the study of doping limits (r2SCAN, against HSE06's band edges) run on MgAu2F8 (space group P21/c) finished: p-type Fermi-level pinning energy above the valence-band maximum = -0.29 eV